With r2SCAN+rVV10, we obtain for a vacuum-separated HfO2 (-111) slab containing 6 cation layers and constructed from the monoclinic structure (space group P21/c) (indium doping in the innermost layers, 2 In in place of Hf plus 1 O vacancy per 44 Å², bare surfaces) (remark: not checked against measurements) a solution energy (taking up bixbyite In2O3 and giving off monoclinic HfO2) of 1.088 eV per In and a vacuum-level step change abs(ΔE_vac(doped) − ΔE_vac(undoped)) of 0.12 eV.